r²SCAN+rVV10 gives manganese diselenide (R3̄m, No. 166) an electric field gradient Vzz at Mn of 0.11 ×10²¹ V/m², an asymmetry parameter η of the Mn EFG tensor of 0.10, a size of the Mn NMR quadrupolar coupling CQ of 0.843 MHz, a position of the highest-frequency peak in the manganese NQR spectrum of 0.252 MHz, an electric field gradient Vzz at Se of -2.09 ×10²¹ V/m² and an asymmetry parameter η of the Se EFG tensor of 0.00.
r²SCAN predicts that AgBiSn2S4 (P2/m) has a real permittivity ε′ at 633 nm of 13 and an optical dielectric constant (imaginary part, 633 nm) of 25.
r²SCAN gives arsenopyrite-type RuAsS a Ru–S nearest-neighbor distance of 2.31 Å and an As–S nearest-neighbor distance of 2.38 Å.
r²SCAN+U gives CrVMoO₇ (P1̄, No. 2) a m*_DOS (electrons) of 8.7 m₀, a conduction band effective density of states Nc at 300 K of 6.4e+20 cm⁻³, an energy of the next same-spin conduction band above the lowest conduction band of 0.01 eV, a hole effective mass mh* of 13 m₀, a hole density-of-states effective mass of 7.0 m₀ and an effective density of states in the valence band at 300 K of 4.7e+20 cm⁻³.